Task: estimate the r2SCAN ΔSCF on r2SCAN+rVV10 geometries result for a Ti atom (in C9H21O3Ti; bonded to 3 O, and to 2 O of the surface) of the adsorbed product of the step Ti(OiPr)4 → Ti(OiPr)3* + OiPr* on bare, unpassivated (101) surface of the anatase polymorph of TiO2 (coverage 0.86 per nm²) (remark: its lab check passed, but had no case like this; its calibration, in a metal, may not carry over; the product may have lower forms; less sure for a transition metal in a compound).
Answer: core-level Ti 2p3/2 binding energy (from the vacuum level of the adsorbate-free surface, calibrated to one measured line) 463.33 eV

Task: estimate the r2SCAN ΔSCF on r2SCAN+rVV10 geometries result for a surface Ti atom (bonded to 8 Si, and to O of the adsorbate; 0.1 Å above the adsorbate-free surface's top heavy atom; one of 2 alike) beside intact adsorbed Si(OEt)4 on clean (001)-oriented C54 TiSi2 surface (coverage 0.64 per nm²) (remark: its lab check passed, but had no case like this; the thin slab distorts; the surface is metastable, as it has a lower form; its calibration, in a metal, may not carry over).
Answer: core-level Ti 2p3/2 binding energy (from the Fermi level, calibrated to one measured line) 454.20 eV

Task: estimate the RPBE ΔSCF on r2SCAN+rVV10 geometries result for a surface Ti atom (bonded to 5 N, and to Cl of the adsorbate; level with the adsorbate-free surface's top heavy atom; one of 4 alike) beside intact adsorbed SnCl4 on bare TiN(100) (coverage 0.86 per nm²) (remark: its lab check passed, but had no case like this; its calibration, in a metal, may not carry over).
Answer: core-level Ti 2p3/2 binding energy (from the Fermi level, calibrated to one measured line) 454.99 eV